First-principles data

Al₁₈GeMgMo₉Zn₇ (space group P1); r²SCAN; heat of formation -0.28 eV per atom
Ca8W7TeO32 (space group P-4), (101) surface; r²SCAN; surface formation energy 0.68 J/m^2
Cr₄Mo₄Re₄Si₂₃(001) surface (space group C2), spin polarisation off; r²SCAN; surface formation energy 2.10 J/m^2
CsSb₃Th₂ (space group P-3m1); r²SCAN; crystallographic density Dx 6.76 g/cm³; energy above the lowest-energy combination of other phases 11 meV/atom; atomization energy per atom 4.34 eV per atom
Nb₅Sb₉Se₂₀ (space group P1); r2SCAN+D4; heat of formation -0.51 eV per atom
Rb3NbO4 (space group Pnma); r²SCAN; crystallographic density Dx 3.96 g/cm³; energy above the lowest-energy combination of other phases -127 meV/atom; atomization energy per atom 4.86 eV per atom
AuBa₃O₄ (space group Cmmm); r2SCAN+rVV10; V/N 19.1 Å3/atom
In₃Ir₅PtS₄Sn (space group P2); HSE; heat of formation -0.50 eV per atom
Al3AsS3 (space group Pmn21); a search for surface states (r2SCAN+rVV10); theoretical total in-gap energy width of surface states 0.01 eV; theoretical extension of filled surface states into the gap from the valence band edge 0.00 eV; theoretical energy depth to which empty surface states extend into the bandgap 0.01 eV
Hf3Zr2Hg2C2N2 (space group R-3m); r²SCAN; V/N 14.8 Å3/atom
FeIr₅La₄ (space group Pmna); r²SCAN; bulk modulus B0 119 GPa
Hg₂InLiS₄ (space group I-4); r²SCAN; r2SCAN electronic dielectric constant 6.26
InSbSe₃ (space group P321); vdW-DF-cx; heat of formation -0.36 eV per atom
Zr6N5 (space group C2/m); r²SCAN; elongation of the crystal's equilibrium form 1.02; flatness of the equilibrium crystal habit 1; area fraction of the dominant facet family in the Wulff shape 67 %; area-weighted mean surface energy from the Wulff construction 1.58 J/m^2; energy of formation of a 5 nm nanocrystal -1.609 eV per atom; equilibrium crystal shape (ECS) sphericity Ψ 0.81
FeKO₁₀Si₄ (space group P2₁2₁2); r2SCAN+U; rigidity modulus 23 GPa; tensile modulus 59 GPa
MgO₄Zn₃(110) surface (space group P-43m); r²SCAN; surface formation energy 1.25 J/m^2